Simulation summary

Compound, Space group, Case, Method, Result
HfMn3Zn8, "P3m1, #156", -, PBEsol+DMFT, largest paramagnetic-state d-shell local moment at long times 3.596 μ_B; largest instantaneous d-electron local moment 3.698 μ_B
CoCu3, "P4/nmm, #129", -, PBEsol+DMFT, largest paramagnetic-state d-shell local moment at long times 0.776 μ_B; largest instantaneous d-electron local moment 1.583 μ_B; quasiparticle mass renormalisation 2.096
VRuCoSi3, "Pmm2, #25", -, PBEsol+DMFT, largest paramagnetic-state d-shell local moment at long times 0.246 μ_B; largest instantaneous d-electron local moment 1.850 μ_B; quasiparticle mass renormalisation 1.199
ZrCrSi4C6, "Pmm2, #25", -, PBEsol+DMFT, largest paramagnetic-state d-shell local moment at long times 0.459 μ_B; largest instantaneous d-electron local moment 1.908 μ_B; quasiparticle mass renormalisation 1.329
VSnS3Se, Ima2, -, PBEsol+DMFT, largest paramagnetic-state d-shell local moment at long times 0.822 μ_B; largest instantaneous d-electron local moment 1.914 μ_B; quasiparticle mass renormalisation 1.726
Au3NiIn2, "P3m1, #156", -, PBEsol+DMFT, largest paramagnetic-state d-shell local moment at long times 0.179 μ_B; largest instantaneous d-electron local moment 0.994 μ_B; quasiparticle mass renormalisation 1.354
Cr7Ga3, "C2/m, #12", -, PBEsol+DMFT, largest paramagnetic-state d-shell local moment at long times 2.219 μ_B; largest instantaneous d-electron local moment 2.938 μ_B
Ti7Co, "Im-3m, #229", -, PBEsol+DMFT, largest paramagnetic-state d-shell local moment at long times 0.410 μ_B; largest instantaneous d-electron local moment 1.722 μ_B; quasiparticle mass renormalisation 1.295
Cu2MoI6, "R-3, #148", -, PBEsol+DMFT, largest paramagnetic-state d-shell local moment at long times 2.410 μ_B; largest instantaneous d-electron local moment 2.814 μ_B
ordered Cr2In0.5Ga0.5, "P4/nmm, #129", -, PBEsol+DMFT, largest paramagnetic-state d-shell local moment at long times 0.952 μ_B; largest instantaneous d-electron local moment 2.359 μ_B; quasiparticle mass renormalisation 1.783
MnTi2S4, "C2/m, #12", under 2 GPa, PBEsol+DMFT, largest paramagnetic-state d-shell local moment at long times 3.255 μ_B; largest instantaneous d-electron local moment 3.485 μ_B
Ti3AsO2, "P-3m1, #164", -, PBEsol+DMFT, largest paramagnetic-state d-shell local moment at long times 0.297 μ_B; largest instantaneous d-electron local moment 1.589 μ_B; quasiparticle mass renormalisation 1.374
Cu8FeCo, Cmmm, -, PBEsol+DMFT, largest paramagnetic-state d-shell local moment at long times 2.443 μ_B; largest instantaneous d-electron local moment 2.663 μ_B
MgLa2CoAg, P4/mmm, -, PBEsol+DMFT, largest paramagnetic-state d-shell local moment at long times 0.069 μ_B; largest instantaneous d-electron local moment 1.332 μ_B; quasiparticle mass renormalisation 1.054
Nb4Ni, "Fmmm, #69", -, PBEsol+DMFT, largest paramagnetic-state d-shell local moment at long times 0.110 μ_B; largest instantaneous d-electron local moment 1.743 μ_B; quasiparticle mass renormalisation 1.159
PdO2F5, "P1, #1", -, PBEsol+DMFT, largest paramagnetic-state d-shell local moment at long times 0.047 μ_B; largest instantaneous d-electron local moment 1.023 μ_B; quasiparticle mass renormalisation 1.004